r2SCAN+rVV10 run on clean W(110), reaction MoCl5 → MoCl4* + Cl* at a full inhibitor layer of aniline (bound by aniline → C6H6N* + ½ H2; 2.0 per nm²), surface cell area 1.48 nm² (remark: an unconfirmed saddle; other bonds change too) finished: reacting Mo···Cl separation at the transition state = 3.07 Å, reacting Mo···W separation at the transition state = 2.87 Å, reacting Cl···W separation at the transition state = 2.62 Å
r2SCAN+rVV10 run on clean Ru(0001), reaction MoCl5 → MoCl4* + Cl* at a full inhibitor layer of aniline (bound by aniline → C6H6N* + ½ H2; 1.9 per nm²), less one molecule per cell,, surface cell area 1.57 nm² (remark: an unconfirmed saddle; other bonds change too) finished: reacting Mo···Cl separation at the transition state = 3.02 Å, reacting Cl···Ru separation at the transition state = 2.35 Å